DFT results

Task: estimate the rev-vdW-DF2//r2SCAN+rVV10 result for the etch step (*O)2SiF2 + SF4(g) → (*O)SiF3 + *OSF3 (SF4 breaking the Si-O back bond; once the site has reacted with 1 HF) on OH-functionalized amorphous SiO2 at 4.1 OH/nm² (reacting Si: initial d(Si-F) = 1.57, 1.58 Å, d(Si-O) = 1.59, 1.61 Å, 1.61 Å bond broken, 1.45 nm² supercell) (remark: r2SCAN+rVV10 missed its lab check on barriers; a higher saddle may lie on the way; a lower path may exist; one patch of a glass that a learned potential made; one site of one small amorphous model; the surface is metastable, as it has a lower form).
Answer: activation barrier (from the adsorbed state) 0.64 eV, transition-state energy (relative to the separated reactants) 0.07 eV and reverse barrier 0.39 eV

Q: What does RPBE//r2SCAN+rVV10 give for the etch step (*Ge)3GeBr + H(g) → (*Ge)2GeHBr + *Ge• (H• breaking the Ge-Ge back bond) on Br-covered Ge(111) with one adatom bound to each topmost Ge (lateral cell size: 1.25 nm²) (remark: r2SCAN+rVV10 missed its lab check on barriers; a lower path may exist; for an etchant aimed at that atom, though a free one may go elsewhere; semilocal DFT tends to lower or remove radicals' barriers; the saddle may be that of another motion)?
A: The activation barrier (from the adsorbed state) is 0.39 eV, the transition-state energy (relative to the separated reactants) is 0.45 eV, the reverse barrier is 0.95 eV and the overall barrier (largest rise from any state to a later one) is 0.45 eV.

Task: estimate the RPBE//r2SCAN+rVV10 result for the reaction Br* + H* → HBr(g) (recombinative desorption) at two top atoms that face each other across a trough (Si-Br and Si-H) on otherwise H-covered Si(110) (1.25 nm² cell) (remark: r2SCAN+rVV10 missed its lab check on barriers; no saddle was found).
Answer: activation barrier 2.62 eV

Q: What does HSE06-D3(BJ)//r2SCAN+rVV10 give for the etch step (*N)2(*NH)Si(CH3) + HCl(g) → (*N)2(*NH)SiCl + CH4(g) (HCl replacing CH3) on NH2/NH-terminated β-Si3N4(0001) (6.0 NH2/nm², 6.0 NH/nm²) (lateral cell size: 1.50 nm²) (remark: r2SCAN+rVV10 missed its lab check on barriers; a higher saddle may lie on the way; a proton is already shared or passed in the adsorbed state; the saddle may be that of another motion)?
A: The activation barrier (from the adsorbed state) is 2.08 eV and the overall barrier (largest rise from any state to a later one, desorption included) is 2.08 eV.

Q: What does r2SCAN+rVV10 give for the etch step (*GeH)(*Si)2Si(OH) + H2O(g) + H2O(g) → (*GeH)(*Si)Si(OH)2 + *SiH + H2O(g) (H2O breaking the Si-Si back bond, with a second H2O as the proton's relay) on Si0.5Ge0.5(100)-(2×1), with one H on each dimer atom (at the Si that starts bonded to O at 1.66, Si at 2.35, Si at 2.36 and Ge at 2.47 Å, whose 2.36 Å bond breaks, 1.22 nm² cell) (remark: this method missed its lab check on barriers; one random arrangement of the alloy)?
A: The activation barrier (from the adsorbed state) is 1.55 eV, the transition-state energy (relative to the separated reactants) is 0.56 eV and the reverse barrier (from the adsorbed products) is 1.48 eV.

Q: What does r2SCAN+rVV10 give for the ligand transfer O* + COCl2 → O-COCl* + Cl*, which hands Cl to a top Hf atom (originally bonded to 6 O) on bare monoclinic HfO2(-111) (1.31 nm² cell) (remark: not checked against measurements; a lower path may exist; the saddle may be that of another motion)?
A: The activation barrier (from the adsorbed state) is 0.17 eV, the transition-state energy (relative to the separated reactants) is -0.76 eV, the reverse barrier is 2.22 eV and the overall barrier (largest rise from any state to a later one) is 0.17 eV.

Task: estimate the r2SCAN+rVV10 result for the etch step *Ga + *AsH2 + HBr(g) → *Ga-Br + AsH3(g) (HBr turning AsH2 into AsH3; once the site has reacted with 2 HBr) on GaAs(110) (clean surface) (lateral cell size: 1.35 nm²) (remark: not checked against measurements; the barrier may be largely the molecule's release from another site).
Answer: activation barrier (from the adsorbed state) 0.44 eV, transition-state energy (relative to the separated reactants) -0.24 eV and reverse barrier (from the adsorbed products) 0.95 eV

Q: What does ωB97M-V//r2SCAN+rVV10 give for the etch step *Al + *OH + HF(g) + H2O(g) → *Al-F + H2O(g) + H2O(g) (HF turning OH into H2O, with H2O as the proton's relay) on hydroxylated α-Al2O3(0001), with 15.3 bridging OH per nm² (1.37 nm² cell) (remark: not checked against measurements; a lower path may exist; a surface atom is also pulled from its site)?
A: The activation barrier (from the adsorbed state) is 1.57 eV, the transition-state energy (relative to the separated reactants) is 0.35 eV and the reverse barrier (from the adsorbed products) is 0.38 eV.

Q: What does r2SCAN+rVV10 give for the reaction AsH2* + H* → AsH* + H2(g) (elimination from an adsorbed fragment; the group's H leaves with the other site's H) at two bonded surface atoms (Ga-AsH2 and P-H) on otherwise clean GaP(110) (1.25 nm² cell) (remark: not checked against measurements; a lower path may exist)?
A: The activation barrier is 1.86 eV and the reverse barrier (from the adsorbed products) is 1.14 eV.